| Crystal | Symmetry | System | Method | Remark | Result |
|---|---|---|---|---|---|
| neutral He atom interacting with a neutral Sr atom in vacuum | - | zero of energy at infinitely separated atoms, lowest electronic state obtained | scalar-relativistic r2SCAN | not checked against measurements | pair interaction energy at an interatomic distance of 0.3 Å 683.7 eV; pair interaction energy at an interatomic distance of 0.35 Å 495.6 eV; pair interaction energy at an interatomic distance of 0.4 Å 368.5 eV; pair interaction energy at an interatomic distance of 0.45 Å 277.2 eV; pair interaction energy at an interatomic distance of 0.5 Å 210.4 eV; pair interaction energy at an interatomic distance of 0.6 Å 125.2 eV |
| a-Si3N4 surface bearing 4.3 NH2 groups and 4.3 NH groups per nm² | - | reaction hexyne → C6H10* (in which the surface's Si-N bond parts; hexyne = 3-hexyne), 1.16 nm² slab cell, gas phase at 10 Pa | transition-state theory on HSE06-D3(BJ)//r2SCAN+rVV10 | r2SCAN+rVV10 missed its lab check on sticking probabilities; its edge-sharing tetrahedra may be unusually reactive; one patch of a glass that a learned potential made; the adsorbed and transition states count from slightly different forms of the surface; the reference surface relaxed to a lower form; the slab has a lower form; the surface rearranged as it relaxed; with estimated vibrations | log10 of the net rate per site in s⁻¹ at 150 °C, ignoring competing reactions -16.9; log10 of the net rate per site in s⁻¹ at 250 °C, ignoring competing reactions -13.9; log10 of the net rate per site in s⁻¹ at 350 °C, ignoring competing reactions -11.9; log10 of the net rate per site in s⁻¹ at 450 °C, ignoring competing reactions -10.4 |
| adsorbate-free Co (0001) facet | - | F atom (in F5Mo; bonded to Mo, and to Co of the surface; one of 2 alike) of the adsorbed product of the step MoF6 → MoF5* + F*, surface coverage 1.19 nm⁻² | PBEsol ΔSCF on r2SCAN+rVV10 geometries | its lab check passed, but had no case like this; the product may have lower forms | F 1s core-level binding energy (CLBE, Fermi-level reference, aligned to one measured peak) 684.02 eV |
| dried amorphous SiO2, with strained, exposed Si and 1.4 free OH per nm² | - | O atom (bonded to H and C, and to Si of the surface) of intact adsorbed EtOH, coverage 0.69 per nm² | HSE06 ΔSCF on r2SCAN+rVV10 geometries | its lab check passed, but had no case like this; one small patch, and a learned potential made the glass; the surface is metastable, as it has a lower form | O 1s binding energy (referenced to the vacuum level of the adsorbate-free surface, calibrated to one measured line) 541.21 eV; XPS chemical shift of O 1s from the substrate component 3.05 eV |
| thermally activated ALD of Mo on molybdenum (110) with a MoOCl3 half-cycle followed by the AlH3(N(CH3)3) half-cycle | - | doses: 10 Pa for 2 s then 100 Pa for 10 s, with 5 s purges | a mean-field microkinetic model on optB88-vdW//rev-vdW-DF2 (worse than guessing on published processes) | this model missed its lab check; saturation is unsure, as dense layers rebuild the surface; the cycles deposit an excess of the co-reactant's metal, off the film's composition, with solid C favoured; the co-reactant alone keeps depositing its own metal | net growth per cycle (GPC) of Mo at 300 °C 26 atoms/nm²; net growth per cycle (GPC) of Mo at 400 °C 19 atoms/nm² |
| non-crystalline InGaZnO4 formed by cooling at 3 kelvin per picosecond | - | Ga atom (bonded to 4 O; 3.60 Å from the defect) at interstitial H (charge -1; as a hydroxyl; nearest metals Ga at 2.4 Å, In at 2.7 Å, Ga at 2.7 Å, In at 2.9 Å and Ga at 3.2 Å) | r2SCAN meta-GGA | such values missed their lab check; a learned potential made the glass; it may ionize in a larger cell; metals trap two of the electrons, and in HSE06 such forms are almost never as stable as charge +1 | ⁷¹Ga quadrupolar coupling constant C_Q 17.3 MHz; electric field gradient asymmetry parameter 0.62 |
| (2×1)-reconstructed Si(100) with each dimer capped by one OH and one H (OH groups all on the same side of the row) | - | reaction OH* + aniline → NHPh* + H2O, 1.18 nm² supercell | optB88-vdW//r2SCAN+rVV10 | r2SCAN+rVV10 missed its lab check on barriers | activation barrier from the adsorbed state 1.50 eV; TS energy relative to separated reactants 0.63 eV |
| gaseous InMe(NH3) | - | name: ammine(methyl)indium | CCSD(T)//ωB97X-D3(BJ) | not checked against measurements; the ion is at best metastable; a dipole-bound anion wouldn't show in this basis | EA_ad (anion is a loosely bound fragment complex) -0.04 eV |
| the aqueous conversion of [TaOF3(OH)(H2O)]⁻ (distorted octahedral, singlet) to [TaF3(OH)3]⁻ (octahedral, singlet) | - | balanced by liquid water | PBE0-D3(BJ)/SMD//B3LYP-D4 with no outer waters | not checked against measurements | standard Gibbs energy change (ΔG°, 25 °C) -1.7 kJ/mol |
| Chevrel phase LiMo6Se8 | - | r2SCAN-relaxed structure | r2SCAN + spin-orbit coupling + Boltzmann transport with a constant mean free path | not checked against measurements | Δρ_⊥/ρ_0 (orbital, averaged over three axes, Bλ = 100 T·nm) 1.2 %; Δρ_⊥/ρ_0 (orbital, averaged over three axes, Bλ = 1000 T·nm) 43 %; longitudinal Lorentz-force magnetoresistance Δρ/ρ_0 (three-axis mean, B × mean free path = 100 T nm) 0.70 %; longitudinal Lorentz-force magnetoresistance Δρ/ρ_0 (three-axis mean, B × mean free path = 1000 T nm) 19 % |
| N in fcc Rh at the Σ = 11 symmetric tilt boundary, GB plane (113), rotation axis [1-10] | - | solute concentration at the boundary of 1 atom/0.84 nm² | RPBE | only its sign in r2SCAN was checked against measurements | change in Griffith work of interfacial separation per solute atom (Rice-Wang, negative if embrittling), solute kept at the site where cleavage finds it -1.56 eV |
| dissociative electron capture by gaseous MoH(CO) to form the MoH⁻ anion and neutral CO | - | - | PBE0-D3(BJ)//ωB97X-D3(BJ) | not checked against measurements; a ground state's spin is unsure | thermochemical threshold at 0 K 0.63 eV |
| single Ni adatom on a pseudomorphic Ni monolayer on Cu(100) | - | - | DFT (PBEsol) | the added element's arrangement is assumed | shortest adatom–Ni bond length at the global-minimum site 2.27 angstrom; height h at the preferred adsorption site, above the top atom of the clean surface 1.28 angstrom; q_Bader at the most stable adsorption site -0.01 e; adatom local spin magnetic moment, magnitude, by Hirshfeld analysis at the energetically most favorable site 0.88 μB |
| gas-phase reaction CH3CH(CH3)NCH2 → CH3CHCH3 + CH2N | - | - | a collision-limit estimate on PBE0-D3(BJ) with Lindemann falloff | not checked against measurements | upper bound on the rate constant as log10(k/s⁻¹), 300 °C, 100 Pa N2 -6.7 |
| *Al(C2H5)2F → *Al(C2H5)F + *C2H5 on the Al-terminated (100) facet of RuAl | - | - | optB88-vdW//rev-vdW-DF2 | this method puts whole depositions too far uphill | energy of reaction with all species adsorbed separately 0.37 eV |
| gaseous Si(CF3)F⁻ | - | doublet, anion of: fluoro(trifluoromethyl)silicon | ωB97X-D3(BJ) | - | zero point energy (ZPE) 0.415 eV; ω_min (harmonic) 68 cm^-1; highest vibrational frequency in the harmonic approximation 1150 cm^-1 |
| extra Rh atom in organosilicate low-k glass (SiCOH) with one methyl group bonded to each Si | - | in the 0 charge state, mean over the most stable site of each cell | DD-PBE0 on r2SCAN geometries | not checked against measurements; the glass is a bond-switching model | E_sol vs. isolated Rh atom -1.00 eV |
| the aqueous conversion of [Au(C2H3N3)(H2O)3]³⁺ (square planar, singlet, ligand bound by 1 ring N, protonated at ring N) to [Au(C2H4N3)(OH)(H2O)2]³⁺ (square planar, singlet, ligand bound by 1 ring N, protonated at ring N ×2) | - | balanced by liquid water; ligand, in any protonation state: 1,2,4-triazole | ωB97M-V/SMD//B3LYP-D4 with 12 explicit outer waters and a learned potential's vibrations | not checked against measurements; unsure by about 10 kJ/mol | standard Gibbs energy change (ΔG°, 25 °C) 31.0 kJ/mol |
| Zr-substituted perovskite SrTiO3 (1 Zr on Ti sites per 4 formula units) | - | (111)-oriented film under -2% biaxial strain, space group P1 | r2SCAN+rVV10 | not checked against measurements; for one orientation of the dopants | average bond length at the Sr sites 2.700 angstrom; shortest Sr–ligand distance 2.507 angstrom; ECoN(Sr) 10.4; largest Sr displacement magnitude u_max from ideal positions 0.12 angstrom; average bond length at the Zr sites 2.055 angstrom; shortest Zr–ligand distance 2.044 angstrom |
| amorphous In-Ga-Zn oxide (In:Ga:Zn = 3:1:2) | - | O atom (bonded to 3 In and 1 Zn; 3.17 Å from the defect) at an O vacancy (charge 0; the missing O was bonded to 3 In; nearest metals In at 1.8 Å, In at 1.8 Å, In at 2.1 Å, Ga at 3.6 Å and Zn at 3.7 Å) | HSE06 on r2SCAN geometries | such values missed their lab check; a learned potential made the glass | C_Q(¹⁷O) 1.89 MHz |
| θ-Al2O3 | C2/m | vacancy of Al, charge -2, spin 1/2, on the Al site with 4 O at a mean 1.77 Å, about Cs symmetry, nucleus: Al with 6 O at 1.85 to 2.02 Å, 1.9 Å from the atom with the most spin, mean of 2 alike | DD-PBE0 on HSE06 geometries | the isotropic part lacks core polarization | ²⁷Al isotropic hyperfine coupling constant -24.6 MHz; axial hyperfine coupling constant b of ²⁷Al with A∥ = a + 2b 1.19 MHz |
| zinc-blende Si0.5Ge0.5 | - | Sn-on-Ge substitution, atomically ordered alloy, global-minimum geometry for each charge state q | r2SCAN meta-GGA | the same atoms are lower as another defect; not checked against measurements | one third of the trace of the isotropic elastic dipole tensor, Tr(P)/3, in the 0 charge state (positive if the defect expands the lattice) 5.7 eV |
| SiH3CH3* → SiH2CH3* + H* on the Si-terminated CoSi2(111) surface | - | - | rev-vdW-DF2 | - | transition-state Si–H bond length for the bond being broken 1.69 angstrom; ν‡ (magnitude of the imaginary frequency, fixed slab) 335 cm^-1; net adsorbate charge at the transition state from Bader analysis -0.11 e; zero-point vibrational energy correction to the forward reaction barrier -0.06 eV |
| amorphous SiOCN containing 11 atomic percent hydrogen (modeled as Si40O40N18C10H14) | - | reaction Si-O + H2 → Si-H + H-O of one molecule with one Si-O bond, at one 1.66 Å bond picked for a low product, with the attacked Si bonded to 2 O, 1 N and 1 C, and the leaving O to 2 Si at an angle of 172° to the bond, in the product | r2SCAN+rVV10 | the glass is a bond-switching model | Si–O distance for the scissile bond (attacked to departing atom) 3.17 angstrom; internuclear distance r between the target silicon and the molecule's hydrogen atom that attacks it 1.47 angstrom; H···H distance (attacking atom of the molecule to transferred atom) 2.52 angstrom; O···H distance (leaving atom to transferred atom) 0.98 angstrom |
| cubic Y2O3 | Ia-3 | Ir on Y's site, on the 8a site with 6 O neighbours at a mean 2.28 Å | r2SCAN meta-GGA | - | Ir–O nearest-neighbour bond length for charge +3 1.97 angstrom; Ir off-site displacement, q = +3 0.00 angstrom; Ir–O nearest-neighbour bond length for charge +1 2.07 angstrom; Ir off-site displacement, q = +1 0.00 angstrom; Ir–O nearest-neighbour bond length for charge -2 2.17 angstrom; Ir off-site displacement, q = -2 0.20 angstrom |
| the gas-phase ion-pair formation e⁻ + GeMe3(NMe2) → GeMe2(NMe2)⁺ + CH3⁻ + e⁻ | - | - | PBE0-D3(BJ)//ωB97X-D3(BJ) | not checked against measurements | thermochemical threshold at 0 K 8.95 eV |
| β-Ga2O3 | C2/m | Li on Ga's site, on the Ga site with 6 O neighbours at a mean 2.00 Å, net spin 1 μB at charge -1 and 0 μB at charge -2, in a metastable form at charge -1 | DD-r2SCAN | such values missed their lab check | ΔE_rel at q = -1, initial geometry q = -2 1.13 eV; S_HR in charge state -1, from the geometry of charge state -2 26; effective vibrational energy ħΩ of the charge -1 state along the -1/-2 configuration coordinate 38 meV; ΔE_rel at q = -2, initial geometry q = -1 1.36 eV; S_HR in charge state -2, from the geometry of charge state -1 28; effective vibrational energy ħΩ of the charge -2 state along the -1/-2 configuration coordinate 43 meV |
| TiCl3(NH3)⁻ formation by electron attachment to gas-phase TiCl4(NH3) with loss of a neutral chlorine atom | - | - | PBE0-D3(BJ)//ωB97X-D3(BJ) | not checked against measurements | thermochemical threshold at 0 K 1.82 eV |
| gaseous MgI(NH2) | - | name: amidoiodomagnesium | binary-encounter-Bethe (BEB) theory on Hartree-Fock orbitals with an ωB97M-V threshold | not checked against measurements | electron-impact total ionization cross section (TICS) at 10 eV 0.171 Å²; electron-impact total ionization cross section (TICS) at 12 eV 1.41 Å²; electron-impact total ionization cross section (TICS) at 15 eV 3.42 Å²; electron-impact total ionization cross section (TICS) at 20 eV 6.12 Å²; electron-impact total ionization cross section (TICS) at 30 eV 9.09 Å²; electron-impact total ionization cross section (TICS) at 50 eV 10.8 Å² |
| *CFO → *CO + *F over Ir(211) | - | - | rev-vdW-DF2 | this method missed its lab check; the saddle is mainly another motion than the bond's breaking | forward barrier E_a,fwd, referenced to the adsorbed reactant 0.54 eV |
| Cu substituting for Al at the coincidence interface of Al-terminated θ-CuAl2(001) with Ti(0001) | - | 1 antisite per 1.08 nm², 3:15 surface-cell coincidence, twist 15°, Ti strain 0.1% and -3.6% | RPBE | the same calculation in r2SCAN missed its lab check; an idealized interface, with no sites tried inside the Ti; the partner has distorted; the interface was relaxed in a higher electronic state; the conductor would break within itself first | negative of the Rice–Wang embrittling potency for an antisite atom on the CuAl2 fracture surface 0.07 eV |
| SiO2 on Si(110) | - | Si dangling bond (backed by three Si, a centre of the Pb family) (charge -1; 0.6 Å into the Si from the interface; nearest its centre are Si at 0.0 Å, Si at 2.3 Å and Si at 2.4 Å) in a stack | PBEsol on HSE06 geometries | atoms' shifts narrowly missed their lab check; one small model of the interface | Si 2p ΔBE due to the defect (initial state, single atom, r = 0.0 Å from the defect centre) -1.07 eV; Si 2p ΔBE due to the defect (initial state, single atom, r = 2.3 Å from the defect centre) -0.55 eV; mean initial-state Si 2p core-electron binding energy shift (ΔCEBE) induced by the defect on 2 atoms lying 2.4 Å from its centre -0.49 eV; O 1s ΔBE due to the defect (initial state, single atom, r = 3.3 Å from the defect centre) -0.47 eV; O 1s ΔBE due to the defect (initial state, single atom, r = 3.4 Å from the defect centre) -0.44 eV; Si 2p ΔBE due to the defect (initial state, single atom, r = 3.7 Å from the defect centre) -0.40 eV |